crystal, case, functional, remark, result
"dried amorphous SiO2, with strained, exposed Si and 1.4 free OH per nm²", "C atom (in C5H13AlO; bonded to H, O and 2 C) of reacted AlMe2(OiPr) (inserted into a surface Si-O bond), coverage 0.69 per nm²", HSE06 ΔSCF on r²SCAN+rVV10 geometries, "its lab check passed, but had no case like this; one small patch, and a learned potential made the glass; the surface is metastable, as it has a lower form; other products may be lower", "core-level C 1s binding energy (from the vacuum level of the adsorbate-free surface, calibrated to one measured line) 293.32 eV"
clean Ru(0001), "C atom (bonded to 3 H and Si; one of 3 alike) of intact adsorbed SiMe3(OH), adsorbed at an areal density of 0.99/nm²", PBEsol ΔSCF on r²SCAN+rVV10 geometries, "its lab check passed, but had no case like this", "core-level C 1s binding energy (from the Fermi level, calibrated to one measured line) 283.92 eV"
"(2×1)-reconstructed Si(100) surface with one Si–OH and one Si–H per dimer, all Si–OH on the same side of the row", "C atom (in a molecule with no bond to the surface; bonded to 3 H and C; one of 2 alike) of intact adsorbed iPrOH, adsorbed at an areal density of 0.85/nm²", HSE06 ΔSCF on r²SCAN+rVV10 geometries, -, "core-level C 1s binding energy (from the vacuum level of the adsorbate-free surface, calibrated to one measured line) 289.39 eV"
clean CoSi2(111) with the surface stacking sequence Si/Co/Si, "C atom (in CH3; bonded to 3 H, and to Si of the surface) of reacted AlHMe2 (split into CH3Al (on Co and Si), H (on Co and Si) and CH3 (on Si)), adsorbed at an areal density of 0.91/nm²", RPBE ΔSCF on r²SCAN+rVV10 geometries, "its lab check passed, but had no case like this; other products may be lower", "core-level C 1s binding energy (from the Fermi level, calibrated to one measured line) 283.31 eV"
clean Mo(110), "C atom (bonded to 3 H and C; one of 2 alike) of intact adsorbed tricarbonyl(2,3-dimethylbutadiene)ruthenium, adsorbed at an areal density of 0.89/nm²", PBEsol ΔSCF on r²SCAN+rVV10 geometries, "its lab check passed, but had no case like this; at best metastable, as a reacted form is lower; a charge-transfer final state, so the main line may lie higher", "core-level C 1s binding energy (from the Fermi level, calibrated to one measured line) 285.06 eV"
bare W(110), "C atom (bonded to H and 2 C, and to W of the surface; C-C 1.45 to 1.46 Å, C-surface W 2.19 Å; one of 2 alike) of intact adsorbed pyridine, coverage 0.88 per nm²", RPBE ΔSCF on r²SCAN+rVV10 geometries, "its lab check passed, but had no case like this", "core-level C 1s binding energy (from the Fermi level, calibrated to one measured line) 283.99 eV"
bare (001) surface of monoclinic HfO2, "C atom (bonded to O and 2 C, and to O of the surface) of intact adsorbed acetylacetone (enol), adsorbed at an areal density of 0.95/nm²", PBEsol ΔSCF on r²SCAN+rVV10 geometries, "its lab check passed, but had no case like this; the surface is metastable, as it has a lower form; at best metastable, as a reacted form is lower; a bond of the surface opens", "core-level C 1s binding energy (from the vacuum level of the adsorbate-free surface, calibrated to one measured line) 293.58 eV"
gaseous bis(ethylcyclopentadienyl)magnesium (Mg(EtCp)2), "C atom (bonded to 3 H and C; one of 2 alike), isolated-molecule calculation", RPBE ΔSCF on r²SCAN+rVV10 geometries, "its lab check passed, but lacked some of these elements", "core-level C 1s binding energy (from the vacuum level, calibrated to one measured line) 290.22 eV; core-level C 1s binding-energy shift (relative to C bonded to 4 H in gaseous CH4) -0.62 eV"
hydroxyl-terminated α-Al2O3(0001) at a bridging OH coverage of 15.3 nm⁻², "C atom (bonded to 3 H and Al; one of 2 alike) of intact adsorbed AlHMe2, adsorbed at an areal density of 0.73/nm²", r²SCAN ΔSCF on r²SCAN+rVV10 geometries, "its lab check passed, but had no case like this", "core-level C 1s binding energy (from the vacuum level of the adsorbate-free surface, calibrated to one measured line) 287.61 eV"
clean Rh(111), "C atom (in C6H18HfN3; bonded to 3 H and N; C-N 1.45 Å) of the adsorbed product of the step Hf(NMe2)4 → Hf(NMe2)3* + NMe2*, adsorbed at an areal density of 1.01/nm²", r²SCAN ΔSCF on r²SCAN+rVV10 geometries, "its lab check passed, but had no case like this; the product may have lower forms; the hole is probably overscreened in this small cell", "core-level C 1s binding energy (from the Fermi level, calibrated to one measured line) 285.64 eV"
a-InGaZnO4 with OH coverage of 6.9 nm⁻², "C atom (bonded to 2 H, C and In; one of 3 alike) of intact adsorbed InEt3, adsorbed at an areal density of 0.86/nm²", PBEsol ΔSCF on r²SCAN+rVV10 geometries, "its lab check passed, but had no case like this; one small patch, and a learned potential made the glass; the surface is metastable, as it has a lower form", "core-level C 1s binding energy (from the vacuum level of the adsorbate-free surface, calibrated to one measured line) 288.18 eV"
clean AlN(10-10) surface, "C atom (in C2H3O2; bonded to 2 O and C) of reacted acetic acid (split into C2H3O2 (on Al) and H (on N)), adsorbed at an areal density of 1.08/nm²", PBEsol ΔSCF on r²SCAN+rVV10 geometries, "its lab check passed, but had no case like this; other products may be lower; less sure, as electrons probably drifted into a level that the hole pulls down", "core-level C 1s binding energy (from the vacuum level of the adsorbate-free surface, calibrated to one measured line) 293.78 eV"
clean TiN(100) surface, "C atom (bonded to H, C and S, and to Ti of the surface; one of 2 alike) of intact adsorbed thiophene, adsorbed at an areal density of 0.86/nm²", r²SCAN ΔSCF on r²SCAN+rVV10 geometries, "its lab check passed, but had no case like this", "core-level C 1s binding energy (from the Fermi level, calibrated to one measured line) 284.25 eV"
a-Si3N4 surface at coverages of 4.3 nm⁻² for NH2 and 4.3 nm⁻² for NH, "C atom (bonded to 3 H and C; one of 3 alike) of intact adsorbed GaEt3, adsorbed at an areal density of 0.86/nm²", r²SCAN ΔSCF on r²SCAN+rVV10 geometries, "its lab check passed, but had no case like this; one small patch, and a learned potential made the glass; the surface is metastable, as it has a lower form", "core-level C 1s binding energy (from the vacuum level of the adsorbate-free surface, calibrated to one measured line) 288.65 eV"
clean Cu(111), "C atom (bonded to 3 H and P; one of 3 alike) of intact adsorbed PMe3, adsorbed at an areal density of 1.14/nm²", RPBE ΔSCF on r²SCAN+rVV10 geometries, "its lab check passed, but had no case like this; the hole is probably overscreened in this small cell", "core-level C 1s binding energy (from the Fermi level, calibrated to one measured line) 284.94 eV"
"Ir(111), with a quarter layer of O in fcc hollows (2×2)", "C atom (bonded to 2 H and C, and to Ir of the surface; one of 2 alike) of intact adsorbed C2H4, coverage 0.98 per nm²", r²SCAN ΔSCF on r²SCAN+rVV10 geometries, -, "core-level C 1s binding energy (from the Fermi level, calibrated to one measured line) 283.57 eV"
bare (001) surface of C54-TiSi2, "C atom (bonded to 2 H, C and Ga, and to Ti of the surface) of intact adsorbed GaEt3, adsorbed at an areal density of 0.64/nm²", PBEsol ΔSCF on r²SCAN+rVV10 geometries, "its lab check passed, but had no case like this; the thin slab distorts; the surface is metastable, as it has a lower form; at best metastable, as a reacted form is lower", "core-level C 1s binding energy (from the Fermi level, calibrated to one measured line) 284.20 eV"
gaseous tris(acetylacetonato)aluminium (Al(acac)3), "C atom (bonded to H and 2 C; one of 3 alike), isolated molecule", RPBE ΔSCF on r²SCAN+rVV10 geometries, "its lab check passed, but lacked some of these elements", "core-level C 1s binding energy (from the vacuum level, calibrated to one measured line) 289.25 eV; core-level C 1s binding-energy shift (relative to C bonded to 4 H in gaseous CH4) -1.59 eV"
bare MgO(100), "C atom (bonded to H, 2 C and Zr; one of 5 alike) of intact adsorbed ZrCp(NMe2)3, coverage 0.71 per nm²", PBEsol ΔSCF on r²SCAN+rVV10 geometries, "its lab check passed, but had no case like this; a bond of the surface opens", "core-level C 1s binding energy (from the vacuum level of the adsorbate-free surface, calibrated to one measured line) 289.03 eV"
unpassivated germanium (100) in the p(2×2) tilted-dimer structure, "C atom (in C3H8N; bonded to 3 H and N) of the adsorbed product of the step Hf(NEtMe)4 → Hf(NEtMe)3* + NEtMe*, adsorbed at an areal density of 0.78/nm²", PBEsol ΔSCF on r²SCAN+rVV10 geometries, "its lab check passed, but had no case like this; the product may have lower forms", "core-level C 1s binding energy (from the vacuum level of the adsorbate-free surface, calibrated to one measured line) 290.06 eV"
gaseous dimethylcadmium (CdMe2), "C atom (bonded to 3 H and Cd; one of 2 alike), isolated molecule", RPBE ΔSCF on r²SCAN+rVV10 geometries, "its lab check passed, but lacked some of these elements", "core-level C 1s binding energy (from the vacuum level, calibrated to one measured line) 289.35 eV; core-level C 1s binding-energy shift (relative to C bonded to 4 H in gaseous CH4) -1.49 eV"
"hydroxylated monoclinic ZrO2(-111), with 4.5 bridging OH per nm²", "C atom (in C6H18N3Zr; bonded to 3 H and N; one of 6 alike) of the adsorbed product of the step O-H* + Zr(NMe2)4 → O-Zr(NMe2)3* + HNMe2, coverage 0.75 per nm²", PBEsol ΔSCF on r²SCAN+rVV10 geometries, "its lab check passed, but had no case like this; the product may have lower forms", "core-level C 1s binding energy (from the vacuum level of the adsorbate-free surface, calibrated to one measured line) 290.05 eV"
bare Co(0001), "C atom (in C6H5S; bonded to 2 C and S, and to Co of the surface) of reacted PhSH (split into C6H5S (on Co) and H (on Co)), coverage 1.19 per nm²", r²SCAN ΔSCF on r²SCAN+rVV10 geometries, "its lab check passed, but had no case like this; other products may be lower", "core-level C 1s binding energy (from the Fermi level, calibrated to one measured line) 284.65 eV"
hydroxylated anatase TiO2(001) surface (4.7 terminal OH/nm²), "C atom (in C4H12N, which has no bond to the surface; bonded to 3 H and C) of reacted BuNH2 (turned into C4H12N (with H from the slab, with no bond to the surface)), adsorbed at an areal density of 0.78/nm²", HSE06 ΔSCF on r²SCAN+rVV10 geometries, the real surface's full reconstruction is left out; other products may be lower, "core-level C 1s binding energy (from the vacuum level of the adsorbate-free surface, calibrated to one measured line) 290.41 eV"